compound, symmetry, method, bulk modulus B [GPa]
LaWN3, Ama2, r2SCAN, 92
niobium chromium boride (NbCrB3), "Cmcm, No. 63", r2SCAN, 250
magnesium ruthenium silicide (MgRu2Si2), "I4/mmm, No. 139", r2SCAN, 159
Mg11Ir2, I-43m, r2SCAN, 63